Q: What does DFT (r2SCAN) give for rhombohedral LiScTi2O6 (R3)?
A: The enthalpy of formation is -3.35 eV atom⁻¹.

Task: estimate the TASK result for monoclinic Cs2Rb2AgAuP2 (C2).
Answer: effective mass of electrons 0.51 mₑ

Task: estimate the MACE-MPA-0 (machine-learned potential) result for hexagonal LiYbGa (P-6m2).
Answer: lowest zone-centre optic mode frequency (negative when imaginary) 41.95 1/cm

Q: What does MACE-MPA-0 (machine-learned potential) give for tetragonal CrO (P42/mmc) (remark: doubtful: it relaxed to a cell whose proportions differ from the given one's by over 8%)?
A: The atomic volume is 13.0 Å3/atom.